Calculations on zirconium replacing scandium next to aluminum replacing scandium in cubic Sc₂O₃ (Ia-3, No. 206) (charge +1, on the Sc site with 6 O at 2.12 Å and the Sc site with 6 O at 2.08 to 2.16 Å, atom: Al with 6 O at 1.94 to 2.01 Å, part of the defect) with r2SCAN ΔSCF (remark: such values missed their lab check, which had only other elements) yield a core-level Al 2p binding-energy shift (relative to Al on Sc's site at charge 0) of 0.24 eV, an initial-state part of the Al 2p shift (relative to Al on Sc's site at charge 0) of 0.24 eV and a final-state (screening) part of the Al 2p shift (relative to Al on Sc's site at charge 0) of 0.00 eV.

Calculations on adsorbed SiF₂ on Pt(111) with optB88-vdW//rev-vdW-DF2 (remark: the same calculation in rev-vdW-DF2 missed its lab check on binding energies) yield a harmonic free energy of adsorption at 10 Pa (200 °C) of -1.96 eV, a harmonic free energy of adsorption at 10 Pa (300 °C) of -1.71 eV and a harmonic free energy of adsorption at 10 Pa (400 °C) of -1.45 eV.

Calculations on the aqueous reaction of H₃PO₄ with Si(NH₂)₂(OH)–NHSiH₃ (a molecular model of silicon nitride) to cleave the Si–N linkage (cluster-continuum, 1 added explicit waters, etchant at 1 M, addition–elimination via an adduct) with r2SCAN-D4/SMD//B3LYP-D4 (remark: this method missed its lab check; probably overstates the barrier, as another protonated group would leave first; ωB97M-V's Si-N barriers are far below those from measured etch rates) yield a Gibbs energy barrier at 25 °C (largest rise from the reactants or any minimum reached first) of 32.9 kJ/mol and a log10 of the Eyring rate per bond in s⁻¹ (25 °C, 1 mol/L of etchant) of 7.0.

With r2SCAN, we obtain for interstitial H in amorphous In-Ga-Zn-O with an In:Ga:Zn atomic ratio of 5:1:6 (model 3 (162 atoms/cell), Fermi level at E_C, reservoir ½H₂) (remark: a learned potential made the glass; the activation energy is too high, to judge by measurements) a lowest formation energy plus long-range migration barrier (charge +1) of -0.30 eV.

Calculations on W on Ga's site with added H near the interface of amorphous Al2O3 on β-Ga2O3(-201) (depth 0.3 Å in β-Ga₂O₃ (from interface 1)) with HSE06 (remark: one site in one model; the passivant doesn't stay bonded at the defect; not checked against measurements) yield a transition level above valence band of β-Ga2O3 (+4/+3) of 2.68 eV and a transition level above valence band of β-Ga2O3 (+3/+1) of 3.39 eV.

With HSE06 ΔSCF on r2SCAN geometries, we obtain for an O atom (neighbours Zn at 1.98 Å (which has 4 O), Zn at 1.98 Å (4 O), Zn at 2.00 Å (4 O), Zn at 2.04 Å (4 O); 2.73 Å from the defect) at an O vacancy holding one H (charge +1; as H on metal; the missing O was bonded to 5 Zn; nearest metals Zn at 1.9 Å, Zn at 2.3 Å, Zn at 2.3 Å, Zn at 2.4 Å and Zn at 2.7 Å) in amorphous Ga-Zn oxide (Ga:Zn = 1:5) (remark: not checked against measurements; a learned potential made the glass; without the cell's charged background, about 0.2 eV higher per unit of positive charge) a core-level O 1s binding-energy shift (relative to its element's mean in the defect-free film) of 0.24 eV.

Calculations on the reaction Mn(NMe2)* + Cl* → Mn vacancy + MnCl(NMe2)(g) at a top Mn atom (originally bonded to 5 Cl) on MnCl₂ (10-14) surface (1.58 nm² surface cell) with ωB97M-V//r2SCAN+rVV10 (remark: not checked against measurements) yield a desorption energy of the etch product of 3.49 eV.

Calculations on the reaction Cu(acac)2 → Cu(acac)* + acac* (dissociative adsorption) on adsorbate-free Cu(111) (0.88 nm² surface cell) with RPBE//r2SCAN+rVV10 (remark: not checked against measurements) yield a reaction energy (from the separated reactants to the product) of 1.19 eV.

Calculations on As on O's site in monoclinic HfO2 (P21/c) (threefold O site, charge +5, As relaxed off the site, like an interstitial beside a vacancy, no free-carrier scattering, 1e20 defects/cm³, averaged over directions) with HSE06 (partly with r2SCAN force constants) + T-matrix and Boltzmann transport (remark: the same calculation in r2SCAN missed its lab check on dopants that give free carriers; the defect's scattering is probably a little low; the host's anharmonic force constants fit less well than usual) yield a lattice thermal conductivity at 200 K of 11.5 W/(m K), a lattice thermal conductivity at 400 K of 6.88 W/(m K) and a lattice thermal conductivity at 600 K of 5.12 W/(m K).

With HSE06 ΔSCF on r2SCAN geometries, we obtain for Mg on Al's site next to interstitial Cu in α-Al2O3 (R-3c) (charge 0, atom: O with 3 Al at 1.84 to 1.95 Å, 1 Cu at 2.08 Å and 1 Mg at 2.09 Å, 2.1 Å from the defect) (remark: such values missed their lab check) a core-level O 1s binding-energy shift (relative to the perfect crystal) of -0.27 eV.

With a mean-field microkinetic model on r2SCAN+rVV10//rev-vdW-DF2 (worse than guessing on published processes), we obtain for Ru deposited on Ru(10-15) by thermal ALD, precursor Ru(cymene)(chd), first co-reactant O₃, second co-reactant H₂ (doses: 10 Pa for 2 s then 100 Pa for 10 s then 100 Pa for 10 s, with 5 s purges, chd: 1,3-cyclohexadiene, cymene: p-cymene) (remark: this model missed its lab check; every site acts as a step edge in the model; the precursor already loosens a ligand as it lands; the model has no sink for the precursor's carbon, so any that stays limits growth; self-limited growth) a net Ru growth per cycle (300 °C) of 0.52 atoms/nm² and a net Ru growth per cycle (400 °C) of 1.8 atoms/nm².

Calculations on titanium replacing silicon next to magnesium replacing silicon in β-Si₃N₄ (charge -2, atom: N with 1 Si at 1.66 Å, 1 Ti at 1.77 Å and 1 Mg at 1.95 Å, 1.8 Å from the defect) with r2SCAN yield a Bader charge of N (ground state) of -1.87 e and a change in the Bader charge of N (from the perfect crystal) of 0.44 e.

Calculations on silicon in an interstitial position in ordered Mg₀.₁₂₅Zn₀.₈₇₅Se (F-43m, No. 216) (ordered alloy) with r2SCAN with HSE06 band edges (remark: a lower state may be missing; the host's gap may be too narrow) yield a transition level above valence band (+2/0) of 1.42 eV and a transition level below conduction band (+2/0) of 1.08 eV.

Calculations on dangling bond on a silicon atom with two Si and one O nearest neighbors, in the vicinity of the Al₂O₃/Si(001) interface (0.6 Å into the Si from interface 2, the lower (001) face of Si against Al2O3, total charge 0, reaction: Si-F + H2O → Si-OH + HF) with RPBE (remark: one path at one site in one model; an end point may not be fully relaxed; not checked against measurements) yield a forward barrier of 1.83 eV.

Calculations on interstitial gallium next to phosphorus replacing nitrogen in hexagonal GaN (charge +1, C1 symmetry, local vibrational mode: the highest of 4 found about its light atoms, in a phonon gap) with r2SCAN yield a share of the mode's kinetic energy (on the defect's P) of 0.68, a share of the mode's kinetic energy (on a nearby N) of 0.08, a share of the mode's kinetic energy (on a Ga 2.23 Å from the defect's P) of 0.07, a share of the mode's kinetic energy (on a Ga 2.32 Å from the defect's P) of 0.05 and an angle of the motion from the c axis (for the defect's P) of 74 degrees.

Calculations on a 4-atom Sb cluster on TiN(111), with a full layer of NH in the places of the next N (lowest form found, unreacted with the surface) with r2SCAN+rVV10 (remark: this method missed its lab check; the intact adatom is only metastable; an idealized termination) yield a binding energy per atom against isolated adatoms (positive if bound) of 1.88 eV and an energy to detach one atom as an isolated adatom of 2.89 eV.